Calculated properties

| Formula | Symmetry | Case | Theory | Remark | Result |
|---|---|---|---|---|---|
| InB$_{4}$NP$_{4}$ | R3m, rhombohedral | - | GFN1-xTB (tight binding) | - | N(E) within ~0.2 eV of E$_{F}$ 0.137 states/eV per atom |
| Ti$_{3}$Ru$_{2}$Cu | P$\bar{3}$m1, trigonal | - | PBEsol | - | N(E) within ~0.2 eV of E$_{F}$ 0.596 states/eV per atom |
| Hf$_{3}$Pd$_{2}$Al$_{3}$ | P$\bar{6}$2m, hexagonal | uniaxial [1$\bar{1}$00] strain of -1% | r2SCAN+rVV10 | - | N(E) within ~0.2 eV of E$_{F}$ 0.527 states/eV per atom |
| HfSnS$_{2}$Se$_{2}$ | C2/m, monoclinic | - | vdW-DF3-opt2 | - | N(E) within ~0.2 eV of E$_{F}$ 0.199 states/eV per atom |
| HfTa2AlC3 | R3m | - | BEEF-vdW | - | N(E) within ~0.2 eV of E$_{F}$ 0.532 states/eV per atom |
| CaIn | Pm$\bar{3}$m, cubic | at the lattice parameters of CaLi | HSE06 | - | N(E) within ~0.2 eV of E$_{F}$ 0.421 states/eV per atom; Fermi velocity averaged over the Fermi surface 11.01 10⁵ m/s; G$_{VRH}$ 17.12 GPa; aggregate Young's modulus Y (VRH) 39.90 GPa; C$_{11}$ 33.45 GPa; C$_{12}$ 13.06 GPa |
| NbAu$_{5}$ | Cmmm, orthorhombic | +1% (001) biaxial strain | r2SCAN | - | N(E) within ~0.2 eV of E$_{F}$ 0.778 states/eV per atom; elastic strain energy 0.803 meV atom⁻¹; average in-plane stress (σ$_{xx}$ + σ$_{yy}$)/2 (tensile > 0) 0.767 GPa |
| In4BiS3 | I4/mmm | at 1.5 GPa | PBEsol | - | N(E) within ~0.2 eV of E$_{F}$ 0.359 states/eV per atom |
| CaAuSb | P6$_{3}$mc, hexagonal | (10$\bar{1}$0)-plane biaxial strain: +2.4%, cell clamped out of plane | LAK | - | N(E) within ~0.2 eV of E$_{F}$ 0.037 states/eV per atom |
| NbC | P$\bar{6}$m2, hexagonal | uniaxial [0001] strain of -0.8% | BEEF-vdW | - | N(E) within ~0.2 eV of E$_{F}$ 0.849 states/eV per atom; Fermi velocity averaged over the Fermi surface 3.498 10⁵ m/s; elastic strain energy 1.623 meV atom⁻¹; uniaxial tensile stress (negative in compression) -5.071 GPa |
| ScHf$_{4}$Fe$_{5}$ | P4/mmm, tetragonal | - | WC | - | N(E) within ~0.2 eV of E$_{F}$ 0.396 states/eV per atom |
| Ca2Cu3PdGe2P2 | C2 | +1.6% biaxial strain in the (001) plane | BEEF-vdW | - | N(E) within ~0.2 eV of E$_{F}$ 0.263 states/eV per atom |
| MoAu$_{2}$ | Immm, orthorhombic | - | r2SCAN | - | N(E) within ~0.2 eV of E$_{F}$ 1.163 states/eV per atom; Fermi velocity averaged over the Fermi surface 2.873 10⁵ m/s |
| Cu3AsTe4 | I-42m | +4.5% shear strain between [110] and [001] | rVV10 | - | N(E) within ~0.2 eV of E$_{F}$ 0.408 states/eV per atom |
| SrCd$_{2}$YTe$_{4}$ | P2/m, monoclinic | - | AM05 | - | N(E) within ~0.2 eV of E$_{F}$ 0.515 states/eV per atom |
| Nb2BiN6 | C2/m | on the lattice of Nb2BiO6 | PBEsol | - | N(E) within ~0.2 eV of E$_{F}$ 0.966 states/eV per atom |
| Fe7Al | Fm-3m | on the lattice of Ni7Al | OFR2 | - | N(E) within ~0.2 eV of E$_{F}$ 1.149 states/eV per atom; degree of spin polarisation around E$_{F}$ 0.47 %; maximum spin magnetic moment on a single atom 2.179 Bohr magnetons |
| Sr2FeCuP2 | P-6m2 | - | LAK | not the ground state | N(E) within ~0.2 eV of E$_{F}$ 0.349 states/eV per atom; degree of spin polarisation around E$_{F}$ -86.51 %; maximum spin magnetic moment on a single atom 3.107 Bohr magnetons |
| TiFeSb | P6$_{3}$mc, hexagonal | - | r2SCAN+SOC | doubtful | N(E) within ~0.2 eV of E$_{F}$ 0.545 states/eV per atom; maximum spin magnetic moment on a single atom 1.899 Bohr magnetons; maximum absolute m$_{orb}$ over all atomic sites 0.042 Bohr magnetons |
| TiCoSi | P$\bar{6}$2m, hexagonal | +0.75% shear deformation between [11$\bar{2}$0] and [0001] | MS-B86bl | - | N(E) within ~0.2 eV of E$_{F}$ 0.650 states/eV per atom |
| Hf$_{3}$Pb | Cmcm, orthorhombic | - | WC | - | N(E) within ~0.2 eV of E$_{F}$ 0.773 states/eV per atom |
| Hf$_{6}$Ga$_{2}$C | P4/mmm, tetragonal | - | r2SCAN | - | N(E) within ~0.2 eV of E$_{F}$ 0.723 states/eV per atom |
| RbNaLiNiO2 | I-4m2 | - | r2SCAN | - | N(E) within ~0.2 eV of E$_{F}$ 0.800 states/eV per atom; degree of spin polarisation around E$_{F}$ -100 %; maximum spin magnetic moment on a single atom 0.787 Bohr magnetons |
| TiScBr$_{6}$ | R$\bar{3}$, rhombohedral | - | optB88-vdW | - | N(E) within ~0.2 eV of E$_{F}$ 0.638 states/eV per atom; degree of spin polarisation around E$_{F}$ 100 %; maximum spin magnetic moment on a single atom 0.986 Bohr magnetons |